r2SCAN+U run on MnAuF6 (P-1, triclinic) finished: energy of formation = -1.95 eV per atom